## initially bare Rh(100), after adsorbing 27.9 H per nm², 1.15 nm² cell
r2SCAN+rVV10 results
remark: its electronic state is in doubt; r2SCAN+rVV10's magnetism here may be an artefact; this method missed its lab check on level shifts
work function Φ: 4.98 eV
modification-induced work function change, ΔΦ: -0.22 eV

## the gas-phase reaction Ru(dmbd)(CO)2 + SiH3NHSiH3 → RuH(N(SiH3)2)(dmbd)(CO)2, second reactant: a molecular model of an imide bridge; surface modeled: silicon nitride; dmbd: 2,3-dimethylbutadiene
PBE0-D3(BJ)//ωB97X-D3(BJ) results
remark: not checked against measurements; the new group bends back onto the metal, which a surface may not allow; an atom bridges the metal and another atom in the product
H(products) − H(reactants) at 298 K: -13.1 kJ mol⁻¹

## β-Si3N4(0001) with 6.0 NH2 and 6.0 NH per nm², band of the bend of NH bonded to two B and Si (the higher in wavenumber of 2 such; one mode per cell) at the reacting site after the step N-H* + B2H6 → N-B2H5* + H2, 1.5 nm² cell
r2SCAN+rVV10 results
remark: not checked against measurements; the product may have lower forms
infrared intensity per cell for polarization perpendicular to the surface: 37 km/mol

## H transfer to the surface (NH3* → NH2* + H*) on the Si-terminated TaSi2(10-12) slab with a preadsorbed N layer of 7.9 atoms nm⁻², slab cell with a surface area of 1.53 nm²
r2SCAN+rVV10//rev-vdW-DF2 results
remark: not checked against measurements; the surface itself rearranges; the search may have missed a lower arrangement of the layer; may include a further rebuilding of the surface
surface reaction energy ΔE, each adsorbate in its own cell: -1.16 eV